crystal & symmetry & case & functional & remark & result \\
\hline
PtSeTe & P3m1 & sheet, 4 layers & PBE & doubtful & electron work function 5.14 eV \\
H1 Si3 & - & neutral missing silicon atom (site 2 of 3) in a sheet, 32-atom supercell & PBE+D3 & doubtful & total spin moment per cell 0.143 Bohr magnetons; maximum site-projected spin moment 0.009 Bohr magnetons \\